DFT results

Calculations on a (110) slab of tetragonal Zr4CN in I4_1md, #109 with r²SCAN yield an E_surf of 2.5 J/m2.